DFT results

An O atom (bonded to 2 In and 1 Ga; 3.45 Å from the defect) at an O vacancy (charge 0; the missing O was bonded to 3 Ga; nearest metals Ga at 1.7 Å, Ga at 1.9 Å, Ga at 2.4 Å, Ga at 2.8 Å and Zn at 3.3 Å) in InGaZnO₄ quenched into the amorphous state at 3 K ps⁻¹ was studied in DFT-r2SCAN (remark: not checked against measurements; a learned potential made the glass; with the core hole its sign may differ), where its initial-state O 1s binding-energy shift (relative to its element's mean in the defect-free film) equals -0.63 eV and its initial-state O 1s binding-energy shift (relative to the same atom without the defect) equals 0.23 eV.